{"formula": "Na3AlAs2", "sg": "Ibam", "case": "point defect V(Al)[0], supercell size: 48 atoms", "xc": "HLE16", "calculated highest occupied to lowest unoccupied eigenvalue gap [eV]": 0.455}